Q: What does PBEsol give for a (100)-cut slab of YInGaN$_{3}$ (yttrium indium gallium nitride) (about 11 Å thick, orientation given in the ordered crystal's axes, with arsenic in place of the outermost nitrogen)?
A: The workfunction is 5.27 eV.